DFT results

| compound | space group | case | theory | result |
|---|---|---|---|---|
| Y₆Se₅ | C2/m | - | a learned potential, harmonic, on a structure that the potential relaxed and DFT didn't | lowest zone-center optical phonon frequency (MLIP, imaginary shown as negative) 63 cm^-1; ω_max(Γ) (MLIP, no LO-TO splitting) 234 cm^-1; lowest phonon frequency at cell-doubling wavevectors from a machine-learning potential (negative if imaginary) 47 cm^-1; largest imaginary phonon frequency from a machine-learning potential (given as negative, 0 if none) 0 cm^-1; phonon ω_max (MLIP) 234 cm^-1; mean phonon frequency ⟨ω⟩ (MLIP) 146 cm^-1 |
| LaW₅Ge₃ | P4/mmm | element: Ge | a learned potential, harmonic, on a structure that the potential relaxed and DFT didn't | lowest zone-center optical phonon frequency (MLIP, imaginary shown as negative) 42 cm^-1; ω_max(Γ) (MLIP, no LO-TO splitting) 251 cm^-1; lowest phonon frequency at cell-doubling wavevectors from a machine-learning potential (negative if imaginary) -82 cm^-1; largest imaginary phonon frequency from a machine-learning potential (given as negative, 0 if none) -82 cm^-1; phonon ω_max (MLIP) 259 cm^-1 |
| CsCdP | P63/mmc | - | a learned potential, harmonic, on a structure that the potential relaxed and DFT didn't | lowest zone-center optical phonon frequency (MLIP, imaginary shown as negative) 46 cm^-1; ω_max(Γ) (MLIP, no LO-TO splitting) 281 cm^-1; lowest phonon frequency at cell-doubling wavevectors from a machine-learning potential (negative if imaginary) 26 cm^-1; largest imaginary phonon frequency from a machine-learning potential (given as negative, 0 if none) 0 cm^-1; phonon ω_max (MLIP) 328 cm^-1; mean phonon frequency ⟨ω⟩ (MLIP) 126 cm^-1 |
| Na₄CaSb₂ | R3̄m | element: Ca | PET-MAD, harmonic (on a structure that the potential relaxed and DFT didn't) | lowest zone-center optical phonon frequency (MLIP, imaginary shown as negative) 65 cm^-1; ω_max(Γ) (MLIP, no LO-TO splitting) 224 cm^-1; lowest phonon frequency at cell-doubling wavevectors from a machine-learning potential (negative if imaginary) -29 cm^-1; largest imaginary phonon frequency from a machine-learning potential (given as negative, 0 if none) -29 cm^-1; phonon ω_max (MLIP) 244 cm^-1 |
| CsCaLaTe₃ | Cmcm | element: Cs | a learned potential, harmonic, on a structure that the potential relaxed and DFT didn't | lowest zone-center optical phonon frequency (MLIP, imaginary shown as negative) 23 cm^-1; ω_max(Γ) (MLIP, no LO-TO splitting) 246 cm^-1; lowest phonon frequency at cell-doubling wavevectors from a machine-learning potential (negative if imaginary) 13 cm^-1; largest imaginary phonon frequency from a machine-learning potential (given as negative, 0 if none) 0 cm^-1; phonon ω_max (MLIP) 248 cm^-1; mean phonon frequency ⟨ω⟩ (MLIP) 97 cm^-1 |
| RuRhSb2 | P21/m | element: Sb | a learned potential, harmonic, on a structure that the potential relaxed and DFT didn't | lowest zone-center optical phonon frequency (MLIP, imaginary shown as negative) 83 cm^-1; ω_max(Γ) (MLIP, no LO-TO splitting) 252 cm^-1; lowest phonon frequency at cell-doubling wavevectors from a machine-learning potential (negative if imaginary) 55 cm^-1; largest imaginary phonon frequency from a machine-learning potential (given as negative, 0 if none) 0 cm^-1; phonon ω_max (MLIP) 261 cm^-1; mean phonon frequency ⟨ω⟩ (MLIP) 162 cm^-1 |
| KTa₃O₅F₆ | P6̄ | - | a learned potential, harmonic, on a structure that the potential relaxed and DFT didn't | lowest zone-center optical phonon frequency (MLIP, imaginary shown as negative) -68 cm^-1; ω_max(Γ) (MLIP, no LO-TO splitting) 967 cm^-1; lowest phonon frequency at cell-doubling wavevectors from a machine-learning potential (negative if imaginary) -67 cm^-1; largest imaginary phonon frequency from a machine-learning potential (given as negative, 0 if none) -68 cm^-1; phonon ω_max (MLIP) 990 cm^-1 |
| LiAlF4 | P21/c | - | a learned potential, harmonic, on a structure that the potential relaxed and DFT didn't | lowest zone-center optical phonon frequency (MLIP, imaginary shown as negative) 92 cm^-1; ω_max(Γ) (MLIP, no LO-TO splitting) 729 cm^-1; lowest phonon frequency at cell-doubling wavevectors from a machine-learning potential (negative if imaginary) 85 cm^-1; largest imaginary phonon frequency from a machine-learning potential (given as negative, 0 if none) 0 cm^-1; phonon ω_max (MLIP) 833 cm^-1; mean phonon frequency ⟨ω⟩ (MLIP) 370 cm^-1 |